Formula & Symmetry & System & observed & Theory & Remark & Result \\
\hline
NbTaO$_{5}$ & Cm, #8 & -0.75% biaxial strain parallel to (001) & - & DFT (r2SCAN) & - & atomic volume 17.3 Å³ per atom \\
TiGeO$_{4}$ & F$\bar{4}$3m, #216 & lattice fixed to that of SiGeO$_{4}$ & - & PBE0 & - & computed minimum direct energy gap 7.886 eV \\
Al$_{2}$AsSb & Cm, #8 & - & - & mBJ & - & computed band gap E$_{g}$ 1.27 eV \\
1T-SnSe$_{2}$ & - & -2.25% axial strain along [1$\bar{1}$00] at fixed cross-section & - & PBE+D3(BJ) & - & softest optical mode frequency at q = 0 (negative if unstable) 123.9 1/cm \\
NbHfO4 & #59 & biaxially strained by +0.5% in the (001) plane & - & DFT (PBE) & - & atomic volume 11.2 Å³ per atom \\
h-BN & P6$_{3}$/mmc, #194 & uniaxial strain ∥ [11$\bar{2}$0]: -1.6% & unstrained BN (hexagonal, P63/mmc): band gap = 6.4 eV (approximate) & HSE06@PBE & - & computed band gap E$_{g}$ 4.84 eV \\
ZnMg$_{6}$O$_{7}$ & R$\bar{3}$m, #166 & -2.25% biaxial strain parallel to (10$\bar{1}$0) & - & PET-MAD-S 1.6 (machine-learned potential) & - & strain energy 11.85 meV per atom; direction-averaged in-plane stress σ$_{ip}$ (positive for tension) -9.418 GPa \\
Ti$_{2}$SnCaO$_{6}$ & Amm2, #38 & - & - & DFT (PBE) & - & static relative permittivity 21.1 \\
Mo$_{2}$S$_{2}$SeTe & P3m1, #156 & uniaxial strain ∥ [11$\bar{2}$0]: +1% & - & PET-MAD-S 1.6+D3(BJ) (machine-learned potential) & - & atomic volume 20.2 Å³ per atom \\
TaScSr$_{2}$O$_{6}$ & C2/c, #15 & +1% biaxial strain parallel to (001) & - & DFT (PBEsol) & - & atomic volume 13.1 Å³ per atom \\
α-cristobalite SiO$_{2}$ & P4$_{1}$2$_{1}$2, #92 & - & - & DFT (r2SCAN) & doubtful: it includes the strain energy of another functional's geometry & relative energy vs. the P6222 polymorph -2.16 meV per atom \\
WLa$_{2}$O$_{6}$ & I$\bar{4}$2m, #121 & -2% biaxial strain parallel to (001) & - & DFT (PBE) & - & computed minimum direct energy gap 4.108 eV \\
HfSiC$_{2}$ & P3m1, #156 & - & - & LAK & - & E$_{form}$ -0.18 eV/atom \\
VAuO$_{2}$ & R$\bar{3}$m, #166 & FM state & - & DFT (r2SCAN) & doubtful: it includes the strain energy of another functional's geometry & E$_{form}$ -1.73 eV/atom \\
Sn$_{2}$Rb$_{2}$Cl$_{3}$I$_{3}$ & Pmmm, #47 & - & - & DFT (PBE) & - & length of lattice vector a 5.523 Å; unit-cell edge length b 6.041 Å; cell parameter along the c axis 12.66 Å; crystallographic density D$_{x}$ 3.521 g cm⁻³; mean NN distance 3.125 Å; minimum first-shell distance around Rb 3.954 Å \\
Fe$_{2}$S$_{3}$ & R$\bar{3}$c, #167 & uniaxial strain ∥ [0001]: -3% & - & PET-MAD-S 1.6 (machine-learned potential) & - & strain energy 4.042 meV per atom; uniaxial stress σ (positive in tension) -3.314 GPa \\